{"compound": "CaAl2Ga4", "space_group": "I4/mmm", "system": "keeping the CaMg2Ga4 lattice", "method": "BEEF-vdW", "DOS within ~0.2 eV of EF [states/eV per atom]": 0.478}